Computed values

Within RPBE on r2SCAN geometries, substitutional Sn on the Mo site in amorphous MoN (mean over sites) (remark: not checked against measurements; a learned potential made the glass; only 2 sites gave a value; sites were chosen for an easy hop of the host's atom) is found to have a difference in vacancy-mediated diffusion activation energy from Mo self-diffusion, taken as barrier difference less vacancy binding energy of -1.67 eV. Within HSE06 on r2SCAN+rVV10 geometries, zinc-blende-type GaN alloyed with Nd at a cation fraction of 25% (stress-free, one quasi-random Ga36Nd12N48 cell) (remark: not checked against measurements) is found to have a total energy relative to the wurtzite structure of 80.6 meV per formula unit. A substitutional yttrium impurity at the zirconium site neighboring a vacant oxygen site (Y_Zr–Va_O) in baddeleyite (zirconium oxide) (charge -1, on the O site with 3 Zr at 2.05 to 2.16 Å) was studied in r2SCAN (remark: such values missed their lab check), where its initial-state O 1s core-level shift ΔE_B with respect to the perfect crystal for the atom at 2.2 Å from the defect centre equals -0.28 eV, its initial-state O 1s core-level shift ΔE_B with respect to the perfect crystal for the atom at 2.3 Å from the defect centre equals -0.35 eV, its initial-state O 1s core-level shift ΔE_B with respect to the perfect crystal for the atom at 2.4 Å from the defect centre equals -0.41 eV, its initial-state O 1s core-level shift ΔE_B with respect to the perfect crystal for the atom at 2.7 Å from the defect centre equals -0.41 eV, its initial-state O 1s core-level shift ΔE_B with respect to the perfect crystal for the atom at 2.9 Å from the defect centre equals -0.37 eV and its initial-state O 1s core-level shift ΔE_B with respect to the perfect crystal for the atom at 3.1 Å from the defect centre equals -0.06 eV. the reaction Al(C2H5)(EtCp)* → Al(EtCp)* + C2H5* on Al-terminated NiAl(100) was studied in rev-vdW-DF2 (remark: this method missed its lab check; an adsorbate's ring lies on the surface, and has nearly left its metal; the saddle is mainly another motion than the bond's breaking), where its reaction barrier measured from the adsorbed reactant equals 0.56 eV. Within r2SCAN, an O atom (neighbours Ga at 1.97 Å (which has 4 O), Ga at 1.98 Å (4 O), Zn at 1.99 Å (4 O), In at 2.31 Å (5 O); 1.99 Å from the defect) at an O vacancy (charge +2; the missing O was bonded to 1 Ga and 3 Zn; nearest metals Zn at 1.7 Å, Zn at 2.4 Å, Ga at 2.4 Å, Zn at 3.0 Å and Ga at 3.3 Å) in amorphous In-Ga-Zn-O (In:Ga:Zn = 1:1:2) (remark: such values missed their lab check; a learned potential made the glass; includes a lasting rearrangement of the glass) is found to have a ¹⁷O C_Q of -1.95 MHz and an asymmetry parameter η of the electric field gradient tensor of 0.07. Within LAK on r2SCAN geometries, an O atom (bonded to 4 In at 2.13 to 2.35 Å) in amorphous In-Ga-Zn-O (In:Ga:Zn = 10:1:1) (defect-free, quenched sample 5) (remark: such values missed their lab check; a learned potential made the glass; the sign means little, as η is near 1) is found to have a ¹⁷O C_Q of -2.90 MHz. Within harmonic transition-state theory on RPBE//rev-vdW-DF2, the reaction Rh(C2H4)2(Cp)* → Rh(cyclo[CCHCHCHCH])(C2H4)2* + H* on Rh(211) precovered with 1.7 (Cp) per nm² (1.78 nm² cell) (remark: the layer rearranges into a higher form than its reference, and a lower one may exist; an adsorbate's ring lies on the surface, and has nearly left its metal; an adsorbed state may be short-lived; the search may have missed a lower arrangement of the layer; may be too fast, as any rise to the separated fragments isn't counted; the reactant is unbound in this method, so this means little) is found to have a 200 °C forward rate constant, log10(k/s⁻¹) of 5.3, a 300 °C forward rate constant, log10(k/s⁻¹) of 6.8 and a 400 °C forward rate constant, log10(k/s⁻¹) of 7.8. Within r2SCAN+rVV10 on r2SCAN geometries, an extra Ir atom in amorphous ZrSiO4 (charge +1, mean over cells) (remark: not checked against measurements; a learned potential made the glass) is found to have an overall barrier to travel 10 Å from the most stable position of 2.45 eV. A substitutional tungsten impurity at the tin site (W_Sn) in rutile stannic oxide (P4₂/mnm) (charge +1, spin 1/2, about D2h symmetry, nucleus: O with 1 W at 1.99 Å and 2 Sn at 2.10 to 2.11 Å, 1.99 Å from the atom with the most spin, mean of 4 alike) was studied in HSE06 (remark: sensitive to the k-mesh), where its ¹⁷O A_iso equals 2.58 MHz, its A_dip(¹⁷O) (A∥ = A_iso + 2A_dip) equals -2.94 MHz, its e²qQ/h for ¹⁷O equals 4.03 MHz, its η_Q equals 0.23, its atomic spin population (Voronoi partitioning) equals 0.032 electrons and its p-orbital spin population in the atom's PAW sphere equals -0.007 electrons. Ti-doped polar orthorhombic HfO₂ (Pca2₁) with Ti on 6.25% of cation sites (clamped to the polar phase's (001) plane at +1% biaxial strain, in its own lowest orientation, one quasi-random Hf30Ti2O64 cell) was studied in r2SCAN+rVV10 (remark: not checked against measurements), where its energy above the polar Pca2_1 film equals -5.0 meV per formula unit. Within r2SCAN+rVV10, tetragonal (P42/nmc) Hf0.5Zr0.5O2 with Ba on 6.25% of the cation sites and compensating vacancies on 3.12% of the O sites (clamped to the polar phase's (111) plane at 0% biaxial strain, in its own lowest orientation, one quasi-random Hf15Zr15Ba2O62 cell) (remark: this method missed its lab check; the tetragonal cell is distorted, and is tetragonal only on average) is found to have a mean static relative permittivity at constant strain of 29.6, a strain-clamped static relative permittivity normal to the film, c axis at about 55° to the normal of 28.6, an ε_min^S (static, smallest principal value) of 23.9, a second-largest principal static permittivity at constant strain of 29.3 and a largest principal low-frequency dielectric constant, clamped (fixed strain) of 35.6. a free-standing (0001) film of 6 cation layers cut from wurtzite (P63mc) GaN (2×2 cell, with 1 × (NH2⁻ added on the positive face and H⁺ added on the negative face) per 35 Å² cell) was studied in r2SCAN on r2SCAN+rVV10 geometries (remark: not checked against measurements; unsure, as the film's gap is nearly or fully closed in r2SCAN+rVV10; without spin, though a triplet is lower in r2SCAN+rVV10; includes the effect of the field from its faces' net charge; it may have no barrier to the lower form; only metastable), where its slab energy in excess of the bulk crystal and free NH₃ at 0 K, divided by the total area of both surfaces equals 2.180 J/m², its 0 K formation energy E_form relative to wurtzite bulk (P63mc) and NH₃(g) equals 398.3 meV per cation and its total-energy change per pair of compensating surface charges, relative to the bare film, with NH₃ consumed (negative if favored) equals -4.897 eV. Within harmonic transition-state theory on RPBE//rev-vdW-DF2, the surface reaction HCOOH(ads) → HCO(ads) + OH(ads) on N(CH₃)₂-covered Mo(321) (3.6 N(CH₃)₂ per nm²) (1.11 nm² cell) (remark: any barrier to entering the layer is left out; only an estimate, as no saddle converged) is found to have a decadic logarithm of the reactive sticking coefficient at 300 °C in the absence of blocking by the layer of -5.0. layered hexagonal phase of AlN containing lithium at 4.17% and phosphorus at 4.17% of the cation sites, constrained to stay flat (stress-free, one quasi-random Al44Li2P2N48 cell) was studied in PBEsol (remark: not checked against measurements), where its a-axis lattice parameter equals 3.295 Å and its c equals 4.135 Å. Within LC-ωPBE-D3(BJ)/SMD//B3LYP-D4, HF-mediated Si–O bond scission in the SiO₂ model cluster Si(OH)₂F-OSi(OH)₃ in water (no further explicit waters, etchant at 1 mol/L, associative path) (remark: this method missed its lab check; the change with temperature is unreliable) is found to have a common logarithm of the transition-state theory (TST) rate per bond per second in 1 molar etchant at 80 °C of -2.2. As on Si's site next to B on C's site in 4H-SiC (P63mc) (on the quasi-cubic site of C and the quasi-cubic site of Si, net spin 1 μB at charge +1 and 0 μB at charge 0) was studied in DD-r2SCAN, where its E(+1/0) - E_VBM equals 0.23 eV and its donor ionization energy (+1/0) equals 3.27 eV. Within ωB97M-V/SMD//B3LYP-D4, the aqueous cleavage of the Si-O bond of Si(OSi(OH)3)2(OH)-OSi(OH)3 (a cluster model of SiO2) by water (helped by H3PO4) (3 further explicit waters, etchant at 1 mol/L, associative path) (remark: this method missed its lab check) is found to have a gas-phase electronic energy term in the Gibbs free energy barrier ΔG‡ at 25 °C of -40.4 kJ mol⁻¹, a solvation part of ΔG_act (continuum model, T = 25 °C) of 35.3 kJ mol⁻¹, a zero-point vibrational energy (ZPVE) contribution to the Gibbs energy of activation at 25 °C of 16.0 kJ mol⁻¹, a thermal enthalpy part of the Gibbs energy barrier at 25 °C of -6.5 kJ mol⁻¹ and an entropic component of the activation free energy (−TΔS, 25 °C) of 76.2 kJ mol⁻¹. GaN (P63mc) with In on 1.39% of the Ga sites (6.1×10²⁰ cm⁻³) (periodic array of neutral dopants, at the undoped r2SCAN lattice, site symmetry 3m) was studied in r2SCAN (remark: not checked against measurements), where its average In nearest-neighbor distance equals 2.103 Å, its smallest interatomic separation between In and its nearest neighbors (NN) equals 2.101 Å, its maximum In–ligand bond length equals 2.111 Å, its In displacement from the substitutional site equals 0.00 Å and its average bond length of the replaced host atom before doping equals 1.948 Å. Within TASK, V_O defect in the interface region of a-La₂O₃ on a-SiO₂ (0.5 Å into the amorphous La2O3 from interface 1) (remark: one site in one model; shallow levels aren't counted; a nearby site is lower; a lower state of another sort isn't counted; a lower structure may be missing) is found to have an energetically favored charge state with the Fermi level at the top of the valence band of amorphous La₂O₃ of 2 e and a most stable charge state when E_F lies at the CBM of a-La₂O₃ of 0.00 e. Within r2SCAN, vacancy-assisted silver migration in platinum dialuminide (Fm3̄m) (on Al's site, paired with a vacancy of Al) is found to have a Bader charge of Ag in the lowest-energy configuration of -0.07 e, a magnetic moment of the silver atom in the minimum-energy configuration of 0 Bohr magnetons, a defect-induced volume change upon relaxation, lowest-energy state of -0.7 Å^3, a shortest Ag–Pt interatomic distance in the most stable configuration of 2.67 Å and a shortest Ag–Al interatomic distance in the most stable configuration of 2.93 Å. Within RPBE on PBEsol geometries, interstitial B at the prismatic ⟨a⟩ edge dislocation in Ti (P63/mmc) (Burgers vector 1/3⟨11-20⟩, line along [0001], glide plane (1-100), one defect per 9.2 Å of line) (remark: the same calculation in r2SCAN missed its lab check in other metals) is found to have a segregation energy to the dislocation, sign chosen so that positive means attraction of 0.18 eV. the SnS-type monolayer PbGeS₂ with Ge and S in the upper half and Pb and S in the lower half (in a form that is relaxed from a start with the two planes slid opposite ways, and the metals close together between the chalcogens, on the polar form's lattice) was studied in PBEsol (remark: not checked against measurements), where its E_tot w.r.t. the polar form equals 361.25 meV per 4-atom cell. An O atom (bonded to 4 In; 2.60 Å from the defect) at an O vacancy holding two H (charge +2; as one H on metal and a hydroxyl; the missing O was bonded to 4 In; nearest metals In at 2.1 Å, In at 2.3 Å, In at 2.5 Å, In at 2.6 Å and Ga at 3.3 Å) in amorphous In-Ga-Zn-O (In:Ga:Zn = 4:1:1) was studied in HSE06 on r2SCAN geometries (remark: such values missed their lab check; a learned potential made the glass), where its ¹⁷O C_Q equals -3.05 MHz. Within PBEsol, the band of the umbrella of CH3 bonded to Si (3 modes per cell) at the reacting site after the step N-H* + SiMe3(NMe2) → N-SiMe3* + HNMe2 on aminated monoclinic HfO2(001), with 3.8 bridging NH2 and 3.8 bridging OH per nm² (1.1 nm² cell) (remark: not checked against measurements; the product may have lower forms) is found to have an infrared intensity per cell for polarization perpendicular to the surface of 14 km/mol. Within r2SCAN+rVV10//rev-vdW-DF2, a MoOBr surface species on tetragonal MoSi₂(110) with Mo and Si in the outermost layer (remark: the same calculation in rev-vdW-DF2 missed its lab check) is found to have a ΔE_ads (negative for stable adsorption) of -5.43 eV and a formation energy relative to Mo(s), HBr(g), H₂O(g) and H₂(g) of -2.23 eV. An O atom (bonded to 2 Ga and 1 Zn; 2.94 Å from the defect) at an O vacancy holding one H (charge +1; as H on metal; the missing O was bonded to 1 In, 1 Ga and 1 Zn; nearest metals Zn at 1.8 Å, In at 2.0 Å, Ga at 2.5 Å, Ga at 3.3 Å and In at 3.7 Å) in amorphous InGaZnO4 (cooled at 3 K/ps) was studied in r2SCAN (remark: not checked against measurements; a learned potential made the glass; without the cell's charged background, about 0.2 eV higher per unit of positive charge; with the core hole its sign may differ), where its initial-state O 1s core-level shift (CLS) from the mean O binding energy in the defect-free film equals 0.08 eV and its O 1s binding energy shift without final-state effects, relative to the same atom in the absence of the defect equals 0.04 eV. A vacant calcium site (Va_Ca) in fluorite calcium fluoride (net spin 1 μB at charge +1 and 0 μB at charge 0) was studied in HSE06 (remark: from an extrapolated curve; such values missed their lab check), where its structural relaxation energy of the q = +1 state from the atomic positions of the q = 0 state equals 1.73 eV. interstitial C near the Si₄O₅N₂/Si(001) interface (0.7 Å into the Si from interface 2, bonded to 1 H + 3 Si at charge +2, bonded to 3 Si at charge -2) was studied in TASK (remark: one site in one model; the defect moves or rebonds away from this site; the same calculation in HSE06 missed its lab check), where its U_eff (q = +1) equals -0.35 eV. W replacing Hf near the interface of amorphous HfO₂ on a single WS₂ layer (2.8 Å into the amorphous HfO2 from interface 1, at a site bonded to 6 O) was studied in TASK (remark: one site in one model; not converged with the cell's size; the same calculation in HSE06 missed its lab check), where its U_eff (q = +1) equals 0.86 eV. Within harmonic transition-state theory on optB88-vdW//rev-vdW-DF2, the reaction AlCl3* → AlCl2* + Cl* on Al-terminated θ-CuAl2(001) precovered with 1.1 iPr-amd per nm² (1.83 nm² cell, iPr-amd: N,N'-diisopropylacetamidinate) (remark: the same calculation in rev-vdW-DF2 missed its lab check on clean surfaces' barriers; may be too fast, as any rise to the separated fragments isn't counted) is found to have a 200 °C forward rate constant, log10(k/s⁻¹) of 9.9, a 300 °C forward rate constant, log10(k/s⁻¹) of 10.4, a 400 °C forward rate constant, log10(k/s⁻¹) of 10.7 and a decadic logarithm of the reactive sticking coefficient at 300 °C in the absence of blocking by the layer of 0.0. Within CCSD(T)//ωB97X-D3(BJ), the gas-phase dissociative ionization e⁻ + SbMe2(NEt2) → SbMe(NEt2) + CH3⁺ + 2 e⁻ (remark: not checked against measurements) is found to have a thermochemical threshold E_th(0 K) of 12.23 eV. Hf₀.₅Zr₀.₅O₂:(Al,H) in the polar Pca2₁ phase, 3.12% cation-site Al and 1.56% anion-site H (stress-free, one quasi-random Zr16Hf15AlO63H cell) was studied in PBEsol (remark: not checked against measurements), where its bulk modulus (Voigt–Reuss–Hill average) equals 208 GPa and its G_VRH equals 105 GPa.